Calculated properties

Q: What does GGA-PBEsol give for Al₃ZnLa (No. 119)?
A: The density is 4.701 g cm⁻³, the mean nearest-neighbour distance is 2.711 Å, the a-axis length is 4.298 Å, the c lattice constant is 10.91 Å and the mean radius of the first coordination shell around the aluminum site is 2.589 Å.

Task: estimate the r²SCAN result for Ba₂Te₃S (No. 1).
Answer: density 4.914 g cm⁻³, a-axis length 5.199 Å, lattice constant b 5.834 Å and c lattice constant 8.933 Å

Task: estimate the HSE result for Hg₃CdS₄ (No. 215).
Answer: density 6.765 g cm⁻³, mean nearest-neighbour distance 2.555 Å, a-axis length 5.913 Å and Cd-site bond length averaged over the 4 nearest neighbours 2.550 Å

Task: estimate the r²SCAN result for MgHg3ZnS5 (R3m).
Answer: density 5.891 g cm⁻³, mean nearest-neighbour distance 2.465 Å, a-axis length 4.064 Å, c lattice constant 50.35 Å and Mg-site bond length averaged over the 4 nearest neighbours 2.460 Å

Q: What does r²SCAN give for ZrSi₂C₃ (No. 44)?
A: The density is 4.183 g cm⁻³, the mean nearest-neighbour distance is 1.930 Å, the a-axis length is 3.211 Å, the lattice constant b is 9.925 Å, the c lattice constant is 4.569 Å and the Zr-site bond length averaged over the 4 nearest neighbours is 2.189 Å.

Task: estimate the GGA-PBEsol result for Sc₃Cu₃SeS₅ (No. 157).
Answer: density 3.793 g cm⁻³, mean nearest-neighbour distance 2.343 Å, a-axis length 6.892 Å, c lattice constant 6.011 Å and Sc-site bond length averaged over the 4 nearest neighbours 2.458 Å

Q: What does r²SCAN give for AuCu4 (I4/mmm)?
A: The density is 11.79 g cm⁻³, the mean nearest-neighbour distance is 2.513 Å, the a-axis length is 2.996 Å, the c lattice constant is 14.16 Å and the mean radius of the first coordination shell around the copper site is 2.683 Å.

Task: estimate the GGA-PBEsol result for Fe₂SrBaS₆ (No. 225).
Answer: density 4.512 g cm⁻³, mean nearest-neighbour distance 2.491 Å, a-axis length 9.200 Å and S-site bond length averaged over the 2 nearest neighbours 2.300 Å

Task: estimate the r²SCAN result for Li₃Zn (No. 221).
Answer: density 2.155 g cm⁻³, mean nearest-neighbour distance 2.863 Å, a-axis length 4.050 Å and Li-site bond length averaged over the 12 nearest neighbours 2.863 Å

Q: What does GGA-PBEsol give for CaInGe (P63/mmc)?
A: The density is 5.433 g cm⁻³, the mean nearest-neighbour distance is 2.977 Å, the a-axis length is 4.890 Å, the c lattice constant is 6.717 Å and the In-site bond length averaged over the 3 nearest neighbours is 2.823 Å.

Q: What does r²SCAN give for Nb2Pd3 (Immm)?
A: The density is 10.58 g cm⁻³, the mean nearest-neighbour distance is 2.771 Å, the a-axis length is 2.791 Å, the lattice constant b is 3.996 Å, the c lattice constant is 14.21 Å and the Pd-site bond length averaged over the 12 nearest neighbours is 2.816 Å.

Task: estimate the r²SCAN result for HfZnMgO₄ (No. 8).
Answer: density 6.125 g cm⁻³, mean nearest-neighbour distance 1.954 Å, a-axis length 11.19 Å, lattice constant b 3.272 Å, c lattice constant 5.128 Å and conventional unit cell angle β 106.4 °

Task: estimate the r²SCAN result for SrCuAgSiSSe3 (P1).
Answer: density 4.970 g cm⁻³, mean nearest-neighbour distance 2.395 Å, a-axis length 6.207 Å, lattice constant b 6.270 Å, c lattice constant 6.277 Å and Si-site bond length averaged over the 4 nearest neighbours 2.247 Å

Task: estimate the r²SCAN result for Zr₂HfSc₃P₆ (No. 12).
Answer: density 5.107 g cm⁻³, mean nearest-neighbour distance 2.634 Å, a-axis length 6.466 Å, lattice constant b 11.19 Å, c lattice constant 6.495 Å and conventional unit cell angle β 109.4 °

Task: estimate the HSE result for SnSiO₄ (No. 173).
Answer: density 2.991 g cm⁻³, mean nearest-neighbour distance 1.663 Å, a-axis length 5.374 Å, c lattice constant 9.357 Å, avg. distance from Si to its 4 NNs 1.617 Å and avg. distance from Sn to its 4 NNs 1.916 Å

Q: What does r²SCAN give for Sc₂Sr₂Si₂PN₅ (No. 1)?
A: The density is 3.818 g cm⁻³, the mean nearest-neighbour distance is 1.976 Å, the a-axis length is 5.738 Å, the lattice constant b is 5.941 Å, the c lattice constant is 5.955 Å and the mean radius of the first coordination shell around the scandium site is 2.142 Å.

Q: What does r²SCAN give for PtIrW₂ (No. 123)?
A: The density is 20.73 g cm⁻³, the mean nearest-neighbour distance is 2.737 Å, the a-axis length is 3.871 Å, the c lattice constant is 4.036 Å and the Ir-site bond length averaged over the 12 nearest neighbours is 2.776 Å.

Task: estimate the r²SCAN result for SnAg₄Ni (No. 12).
Answer: density 9.898 g cm⁻³, mean nearest-neighbour distance 2.702 Å, a-axis length 9.363 Å, lattice constant b 4.437 Å, c lattice constant 5.451 Å and conventional unit cell angle β 115.6 °

Q: What does r²SCAN give for Ga₄SbAs₃ (No. 8)?
A: The density is 5.357 g cm⁻³, the mean nearest-neighbour distance is 2.480 Å, the a-axis length is 15.20 Å, the lattice constant b is 4.079 Å, the c lattice constant is 7.063 Å and the conventional unit cell angle β is 117.7 °.

Task: estimate the r²SCAN result for GaGeIO₆ (No. 149).
Answer: density 5.454 g cm⁻³, mean nearest-neighbour distance 1.954 Å, a-axis length 5.110 Å, c lattice constant 4.917 Å and Ge-site bond length averaged over the 6 nearest neighbours 2.346 Å

Task: estimate the HSE result for GaSc₂YN₄ (No. 47).
Answer: density 5.414 g cm⁻³, mean nearest-neighbour distance 2.204 Å, a-axis length 3.179 Å, lattice constant b 4.648 Å, c lattice constant 6.321 Å and Ga-site bond length averaged over the 6 nearest neighbours 2.205 Å

Q: What does r²SCAN+D3(BJ) give for Hf2SnS4Te2 (Cm)?
A: The density is 5.840 g cm⁻³, the mean nearest-neighbour distance is 2.600 Å, the a-axis length is 14.37 Å, the lattice constant b is 3.704 Å, the c lattice constant is 9.788 Å and the conventional unit cell angle β is 110.3 °.

Q: What does r²SCAN give for CdMg₂Pd₉ (No. 164)?
A: The density is 10.04 g cm⁻³, the mean nearest-neighbour distance is 2.781 Å, the a-axis length is 5.587 Å, the c lattice constant is 6.848 Å and the Mg-site bond length averaged over the 12 nearest neighbours is 2.790 Å.

Q: What does r²SCAN give for VZr₅N₆ (No. 164) (remark: not the ground state; doubtful)?
A: The density is 7.115 g cm⁻³, the mean nearest-neighbour distance is 2.246 Å, the a-axis length is 3.204 Å, the c lattice constant is 15.52 Å and the V-site bond length averaged over the 6 nearest neighbours is 2.168 Å.